DFT (r2SCAN) run on HgMg₂F₆ in P4₂/mnm, (100) slab finished: adsorption energy of CO by the try's functional = -0.36 eV